initially bare bixbyite Y2O3(111), after adsorbing 9.3 HCl per nm², 1.94 nm² cell
functional: r2SCAN+rVV10
remark: a rebuilt layer, which a real surface needn't reach; from a provisional projection
ICOHP_avg of retained O–Y back bonds following the modification step (lifted surface O coordinated by 2 introduced H): -2.82 eV